Simulation summary

formula  symmetry  functional  calculated widest gap in the density of states around E_F [eV]  calculated energy gap between occupied and unoccupied states [eV]
Ge6 Si5 Sn1  P2  GW (G0W0 from r2SCAN)  0.940  0.940